Calculated properties

compound, space group, system, method, net spin moment [μ_B/atom]
CuNi3Pt2, -, "(001) slab, ~12 Å thick ({101} of the parent tetragonal lattice), outermost Ni replaced by Ir", DFT (PBE), 0.24
FePt (iron platinum), -, "(110) slab, thickness: approx. 8 Å", DFT (PBEsol), 1.68
tetragonal AlCu2Co2, #139, -, DFT (PBEsol), 0.29
B2 DyMg, -, -, LDA (VWN), 2.39